HISS gives the (110) surface plane of Ti₂FePtSb₂ (space group #122) (d_slab = 4.3 Å) an ionization energy of 4.82 eV.
BEEF-vdW predicts that the (010) surface of Pb5CdS6 (space group C2/m) (12.3 Å film) has a calculated energy band gap of 1.40 eV.
r2SCAN gives Fe-site Ca in iron disilicide (space group #123) (1-in-8 replacement) (remark: doubtful) a substitution energy of 5.10 eV.
r2SCAN gives the (100) surface plane of Pd₇CuP₂ (space group #139) (d_slab = 5.8 Å) an E_surf of 1.30 J m⁻².
r2SCAN predicts that the neutral Hg vacancy in Cu₂HgO₄ (space group #141) (cell size N_atoms = 28) has a net spin magnetic moment per cell of 2 Bohr magnetons and a max. atomic spin moment ms of 0.342 Bohr magnetons.
r2SCAN gives Pb-site Tl (next to 4 S and 2 Se) in Pb₃SnS₂Se₂ (space group #2) (1-in-12 replacement) a lattice parameter along the a axis of 4.271 Å, a cell parameter along the b axis of 7.458 Å, a unit-cell parameter c of 7.351 Å, a ⟨d⟩ from the doped site to its 6 NNs of 3.146 Å and a volumetric strain based on volume per atom of 0.300 %.
PBEsol gives a (110)-oriented film of MgRu₂Al₃ (approximately 9 Å thick, indexed in the ordered unit cell, with Ga on the outermost Al sites) a work function of 4.41 eV.
BEEF-vdW predicts that Mg2Pt4AlGa3 (space group Fmm2) has an average DOS within approximately ±0.4 eV of the Fermi level of 0.357 states/eV per atom.
r2SCAN gives Ge-site Ir in kesterite CZGS (space group #82) (1-in-4 replacement) a calculated occupied-unoccupied gap of 0.000 eV.
r2SCAN+D3(BJ)-ATM+SOC predicts that the (100) surface plane of Sc₅GeTe₄ (space group #87) (d_slab = 18.2 Å) has a work function of 3.20 eV.
MACE-MPA-0 (machine-learned potential) predicts that CoNi3 (space group R-3m) has a volume of 11.0 Å^3/atom.
r2SCAN+D3(BJ) predicts that Bi₃Sb₃O₃AsS₅ (space group #8) (near configuration) has a minimum distance between the two arsenic atoms of 3.927 Å.
r2SCAN gives the (010) surface plane of Cd₂HgS₃ (space group #36) (d_slab = 7.2 Å) an E_surf of 0.32 J m⁻².
vdW-DF2 gives the neutral Cu vacancy in a sheet of Cu₂CrS₄ (cell size N_atoms = 28) a calculated occupied-unoccupied gap of 0.056 eV.
PBEsol predicts that the (101̄1) surface plane of YTi₆Sn₄ (space group #166) (d_slab = 9.6 Å) has an average DOS within approximately ±0.2 eV of the Fermi level of 1.192 states/eV per atom.
OFR2 predicts that the neutral Pt vacancy in PtAgF₆ (space group #163) (cell size N_atoms = 48) has an average DOS within approximately ±0.4 eV of the Fermi level of 0.496 states/eV per atom.